Simulation summary

According to r²SCAN, the point defect Mg_{i}^0 in Mg7Al (space group I4/mmm) (40-atom cell, Al-rich) (remark: doubtful) has an E_f of 1.80 eV. According to rVV10, Pt2Te2Se5S3 (space group P1) has an atomic volume of 24.1 Å3/atom. At the HSE06 level, the point defect S_{P} in Ga4NP2As (space group P-4m2) (1 in 8) shows a theoretical largest gap near EF of 0.939 eV and a theoretical highest occupied to lowest unoccupied eigenvalue gap of 0.000 eV. At the LDA level, potassium calcium bromide (space group R-3) shows a theoretical Eg of 4.32 eV. At the r²SCAN+SOC level, Cd substituting for Ga (site 1 of 3) in Ga5Al2Sb7 (space group P1) (1 in 10) (remark: doubtful: it includes the strain energy of another functional's geometry) shows a substitutional energy of 0.60 eV. According to r²SCAN, the (010) Ta5Pd surface (space group Cmmm) (20.2 Å film) has a mean distance to the closest neighbouring atom of 2.764 angstrom, a film thickness t from the outermost nuclear positions of 17.97 angstrom and a shortest interatomic distance of 2.722 angstrom. At the r²SCAN level, Ru2CoAl2 (space group I4/mmm) shows a highest spin magnetic moment among all atomic sites of 2.272 μB. According to HSE06, the (11-20) surface of In2Ga2N3As (space group R3m) (7.1 Å film) has a theoretical lowest direct band-gap energy E_dir of 1.001 eV. According to r²SCAN, the (11-20) TlPtAsO6 surface (space group P312) (7.6 Å film) has an ionization energy of 7.09 eV. According to r²SCAN, the (110) CsUAuSe3 surface (space group Cmcm) (8.0 Å film) has an ionization energy of 4.57 eV. According to r²SCAN, Cu2MoO5 (space group C2/m) has an atomic volume of 13.3 Å3/atom. At the HSE06@PBE level, the (110) Ba2MgSO6 surface (space group Fm-3m) (11.0 Å film) shows a theoretical lowest direct band-gap energy E_dir of 3.001 eV. According to PBEsol, the (11-20) Ni3AuInBi surface (space group P3m1) (4.4 Å film) has a surface energy of 0.89 J/m2. At the HSE06 level, Au8Zn2Sn (space group C2/m) shows a theoretical Eg of 0.00 eV. According to EAM (force field), the (110) surface of B2 ZrCo (space group Pm-3m) (6.7 Å film) (remark: not the ground state) has a surface energy of 1.99 J/m2. According to r²SCAN, In5GaAs2Sb4 (space group Cm) has an atomic volume of 31.8 Å3/atom. According to HSE06, the (110) face of carbon nitride imide (HC2N3) (7.7 Å film) has a theoretical lowest direct band-gap energy E_dir of 4.799 eV. At the DD-RSH-CAM level, the point defect C_{O} in LN-type zinc metastannate (1 in 24) shows a theoretical largest gap near EF of 3.365 eV, a theoretical highest occupied to lowest unoccupied eigenvalue gap of 3.365 eV, a total spin magnetic moment of the cell of 2 μB and a highest spin magnetic moment among all atomic sites of 0.807 μB. In experiments on undoped ZnSnO3 (R3c), the band gap is 3.4 eV. According to LDA, the (001) BaAuGe2 surface (space group Cmcm) (11.2 Å film) has an electronic density of states near the Fermi level (within about 0.2 eV) of 0.498 states/eV per atom. According to r²SCAN, the point defect Sb_{Al}^0 (site 5 of 5) in InAl5Sb6 (space group Pm) (24-atom cell, from the pure elements) has an E_f of 2.02 eV. According to r²SCAN+rVV10, In2MnZnF6 (space group Fm-3m) has a highest spin magnetic moment among all atomic sites of 4.416 μB. According to MVS, Zr4Rh4InGa3 (space group Imm2) has an electronic density of states near the Fermi level (within about 0.4 eV) of 0.689 states/eV per atom. According to GAM, Mn3IrSi (space group P213) has a total magnetic moment per atom of 1.93 Bohr magnetons per atom. According to r²SCAN+SOC, Zn substituting for Cu (10-fold site) in Ir2Cu3Al5 (space group C2/m) (1 in 12) has an electronic density of states near the Fermi level (within about 0.4 eV) of 0.305 states/eV per atom. According to r²SCAN, BaAgIn6 (space group P4/mmm) has an a-axis lattice constant of 5.001 angstrom and a lattice constant c of 8.903 angstrom. According to r²SCAN, Mg5NiZn4 (space group P4/mmm) has an electronic density of states near the Fermi level (within about 0.2 eV) of 0.316 states/eV per atom. According to PBEsol, the point defect Va_{Te}^0 (next to 3 Cu and 1 Mn) in SrCuMnTe3 (space group P21/m) (24-atom cell) has a mean radial displacement of the defect's first coordination shell (positive outward) of 0.005 angstrom and a max. displacement of host atoms of 0.165 angstrom. According to LDA, the point defect Mg_{i}^0 in MgIn7 (space group Fm-3m) (32-atom cell) (remark: doubtful) has an electronic density of states near the Fermi level (within about 0.4 eV) of 0.473 states/eV per atom. According to PBEsol+DMFT, the (010) Fe3Ni surface (space group Immm) (9.8 Å film) has a maximum dynamically screened moment of a d shell in the paramagnetic state of 2.481 μB and a largest instantaneous d-shell magnetic moment of 2.727 μB. At the HSE06 level, the point defect Cu_{i}^0 in InGa6P2As5 (space group Imm2) (28-atom cell, from the pure elements) (remark: doubtful: it includes the strain energy of another functional's geometry) shows an E_f of 2.17 eV. According to RS-DDH, ferroelectric LiTaO3 (space group R3c) has a theoretical largest gap near EF of 5.836 eV and a theoretical highest occupied to lowest unoccupied eigenvalue gap of 5.836 eV. Measurements on it find a band gap of 4.7 eV. At the HSE06 level, the point defect Ga_{Al} in TiRuRhAl (space group F-43m) (1 in 8) shows a substitutional energy of 0.61 eV.